First-principles data

1. orthorhombic Sr₂Cd₃O₅ (space group Cmmm): r²SCAN+rVV10 volume 15.6 Å³ per atom
2. tetragonal GaNbO₄ (space group I4̄m2): DFT-PBEsol (remark: doubtful) mean electron effective mass 0.53 electron masses
3. LaSc3S4 (space group Pm-3m), -0.75% biaxial strain in the (001) plane: DFT-HSE06 calculated band gap 0.00 eV
4. tetragonal Cs₂MgI₄ (space group I4/mmm): PET-OMAD-S (machine-learned potential) volume 44.4 Å³ per atom
5. tetragonal RhPt₄Au₄ (space group I4/mmm): PBEsol+DMFT largest lasting moment of a d shell in the paramagnet 0.313 μB, largest instantaneous moment of a d shell 1.281 μB, mass enhancement of the quasiparticles 1.115
6. orthorhombic TiSi₃C₄ (space group Pmm2): DD-r²SCANH calculated band gap 2.25 eV
7. rhombohedral CaAs₂S₄ (space group R3̄m): r²SCAN+D3(BJ) formation energy -0.74 eV per atom
8. Cd3FeCu2O6 (space group C2/m): DFT-HSE06 (remark: doubtful) formation energy -0.84 eV per atom
9. monoclinic ordered Sr₂Sn₀.₅Ge₀.₅O₄ (space group C2/m): DFT (LDA) calculated smallest direct gap 2.828 eV
10. monoclinic NiAl₃ (space group C2/m), [100] axis strained by +2%, remaining dimensions unchanged: DFT-HSE06 (remark: doubtful: it relaxed to a cell whose proportions differ from the given one's by over 8%) lowest optical phonon at the zone centre (negative if imaginary) 109.9 cm⁻¹
11. rhombohedral Cs₂Na₂HgP₂ (space group R3̄m): r²SCAN+D3(BJ) (remark: doubtful) hole mass (harmonic mean over directions) 1.722 m_e
12. RbLiSnCl6 (space group P312), at 2 GPa: DFT-PBEsol volume 26.5 Å³ per atom
13. tetragonal CaNiRuSi₂ (space group I4̄m2): DFT-HSE06 volume 15.8 Å³ per atom
14. orthorhombic ordered Cs₂MgPbAs₁.₅P₀.₅ (space group Fmm2), with the lattice vectors of Cs₄Mg₂Cd₂As₃P: DFT-r2SCAN density of states within about 0.4 eV of the Fermi level 0.178 states/eV per atom
15. MgHgZnSe3 (space group Cm): r²SCAN+D3(BJ) volume 25.6 Å³ per atom
16. tetragonal HfPtGe₂ (space group P4/nmm): LDA (VWN) density of states within about 0.2 eV of the Fermi level 0.524 states/eV per atom